Simulation summary

2D heterojunction of monolayer ZrSe₂ and polar α-In₂Se₃-structured monolayer Al₂Se₃, ZrSe₂ (1×1) on the four-coordinate face of the polar monolayer (1×1), the latter strained to match and polarized toward the interface by HSE06-D3(BJ) on r2SCAN+rVV10 geometries (remark: not checked against measurements) => change in electrostatic potential from the vacuum below to the vacuum above 1.862 V